Computed values

The recoil ejection of NH2 from the surface of Si(100)-(2×1), with one NH2 and one H on each dimer, and every NH2 on the same side of the row (NH2 launched as a whole along the outward normal, its N having 1 bond to surface Si and lying 0.61 Å below the outermost atom, 1.18 nm² surface cell, T = 0 K) was studied in RPBE on r²SCAN geometries (remark: the same calculation in r2SCAN missed its lab check on differences between elements' cohesive energies), where its energy to remove a neutral NH2 fragment to infinity without any relaxation equals 3.62 eV.